DFT results

## beta-potassium tetrahydroborate, H vacancy
DD-RSH-CAM results
(0/+) CTL above the VBM: 5.10 eV
donor ionization energy (0/+): 4.90 eV
acceptor ionization energy (-/0): 7.98 eV
(-/0) CTL below the CBM: 2.02 eV

## Sr6Rh5O15 in R32, (10-11) surface, ending in 2 O over Sr, from the bulk band edges
r2SCAN results
ionization potential: 4.4 eV

## H1 La2 Nd2 in P4/mmm
r2SCAN+rVV10 results
Nd–H nearest-neighbor distance: 2.59 Å
La–H nearest-neighbor distance: 2.62 Å
La–Nd nearest-neighbor distance: 3.69 Å

## Al1 La2 Zn1 in P4/mmm, (100) facet, outermost layer 2 La, subsurface ZnAl
r2SCAN results
E_vac − EF: 3.0 eV

## Ba2 F10 Mg3 in C2/m, F vacancy, on the 4i (0.26, 0, 0.72) site
r2SCAN with HSE06 band edges results
(0/+) CTL above the VBM: 7.29 eV
donor ionization energy (0/+): 2.19 eV
acceptor ionization energy (-/0): 8.37 eV
(-/0) CTL below the CBM: 1.11 eV

## MgZrIrIn in F-43m, B on In's site
r2SCAN with HSE06 band edges results
unpaired electron count at charge 0: 0.00
unpaired electron count at charge -1: 1

## In1 S3 Sc1 in Cmc21, In vacancy, at the chemical potential limit most favorable to the defect
r2SCAN+rVV10 with HSE06 band edges results
defect formation enthalpy with the Fermi energy at midgap: 1.92 eV

## RuSi4P4 in P1, Se on P's site, site 1a at 0.34 0.23 0.76
r2SCAN with HSE06 band edges results
PL FWHM (300 K, hole capture, initial charge -1): 0.42 eV

## Cd0.875Cr0.125Se in P63mc, random alloy
r2SCAN+rVV10 results
enthalpy of formation: -0.7 eV per atom

## S4 Sn1 Sr2 in Ama2, S vacancy, 4b site (0.25, 0.07, 0.81)
r2SCAN+rVV10 with HSE06 band edges results
remark: further charges may be stable
(0/2+) CTL above the VBM: 1.25 eV
(0/2+) CTL below the CBM: 2.36 eV

## lanthanum copper oxysulfide in P4/nmm, O vacancy
r2SCAN with HSE06 band edges results
remark: further charges may be stable
spectral width of the emission at T = 300 K (e⁻ capture, initial q = +2): 0.45 eV

## As1 Mg2 N3 in Cmc21, N self-interstitial
r2SCAN with HSE06 band edges results
remark: further charges may be stable
E_ZPL (electron capture, initial charge 0): 1.78 eV
Franck–Condon relaxation energy on electron trapping by the 0 charge state: 0.99 eV
average phonon energy for electron capture in charge state 0: 83 meV
classical nonradiative multiphonon (NMP) barrier for electron capture in charge state 0: 0.16 eV
PL band maximum ħω_max for radiative capture of a CBM electron in charge state 0: 0.79 eV
spectral width of the emission at T = 300 K (e⁻ capture, initial q = 0): 0.70 eV

## Ba1 Ca6 O17 P4 in R-3m, (01-12) facet, outermost layer 2 O, subsurface Ca, from the bulk band edges
HSE06 results
E_vac − E_CBM: -0.2 eV

## O2 Sb2 Se3 Sr2 in C2/m, Te dopant on a Sb site, at the chemical potential limit most favorable to the defect
r2SCAN with HSE06 band edges results
remark: further charges may be stable; By its imaginary polar vibration the perfect crystal would distort at 0 K, and these numbers are for the undistorted form
defect formation enthalpy with the Fermi energy at midgap: 0.86 eV

## cubic perovskite CsHgF3 in Pm-3m, (210) facet, outermost layer a half-occupied layer of CsF, subsurface HgF2
r2SCAN results
surface formation energy: 0.3 J/m2

## trimagnesium diphosphide in Ia-3, (111) facet, outermost layer 3 Mg, subsurface 3 Mg and 3 Mg
r2SCAN results
surface formation energy: 0.7 J/m2